DFT results

At the rev-vdW-DF2//r2SCAN+rVV10 level, acetone adsorbed on bare Si(100), with buckled dimers (p(2×2)) (coverage 0.85 per nm², intact) (remark: the same calculation in r2SCAN+rVV10 missed its lab check) shows an E_ads (negative for stable adsorption) of -2.03 eV. According to RPBE-D3//r2SCAN+rVV10, H2S adsorbed at the bare (0001) face of α-Al2O3 (coverage 0.73 per nm², intact) (remark: not checked against measurements; at best metastable, as a reacted form is lower in r2SCAN+rVV10) has an E_ads (negative for stable adsorption) of -0.93 eV. According to ωB97M-V//r2SCAN+rVV10, SiMe4 adsorbed on bare monoclinic HfO2(-111) (coverage 0.76 per nm², intact) (remark: not checked against measurements) has an E_ads (negative for stable adsorption) of -0.75 eV. At the RPA@PBEsol//r2SCAN+rVV10 level, CF2 adsorbed on α-cristobalite SiO2(101) with 2.4 OSiMe3 and 2.4 OH per nm² (coverage 0.61 per nm², intact) (remark: not checked against measurements; one of several forms of this termination; at best metastable, as a reacted form is lower in r2SCAN+rVV10) shows an E_ads (negative for stable adsorption) of -0.22 eV.